Computed values

formula & symmetry & case & method & distance H···O (to the nearest acceptor that the defect's H faces) [Å] & bond length N-H (at the defect) [Å] & net spin moment [μB] \\
\hline
rutile GeO2 & P42/mnm & N_{O}-H_{i} pair, charge 0, Cs symmetry & r²SCAN & 1.977 & 1.018 & 0 \\